Computed values

DFT (r2SCAN) run on Ba2Mo5O6N3 (#115) finished: largest atomic magnetic moment = 0.77 μ_B, Js = 0.00 T, absolute DOS spin polarization at EF = 0.0 %, ferromagnetic stabilization energy relative to the lowest competing magnetic order = -23 meV per magnetic atom
r²SCAN+U run on Li4VF7 (#216) (remark: the magnetic order is undecided) finished: largest atomic magnetic moment = 1.56 μ_B, Js = 0.16 T, ferromagnetic stabilization energy relative to the lowest competing magnetic order = 0.0 meV per magnetic atom
r²SCAN+U run on Li4Fe3O7 (#5) finished: largest atomic magnetic moment = 3.69 μ_B, Js = 0.00 T, ferromagnetic stabilization energy relative to the lowest competing magnetic order = -221 meV per magnetic atom
r²SCAN+U run on K3MoSbF5 (#2) finished: largest atomic magnetic moment = 1.68 μ_B, Js = 0.00 T, ferromagnetic stabilization energy relative to the lowest competing magnetic order = -48 meV per magnetic atom